Computed values

With r2SCAN, we obtain for Hf2CuAl3 (Cm, #8) an interband ε2 (3 eV) of 15 and an interband ε2 (5 eV) of 12.
Calculations on SrCrN3 (Cmcm, #63) with r2SCAN yield an interband ε2 (3 eV) of 6.2 and an interband ε2 (5 eV) of 3.1.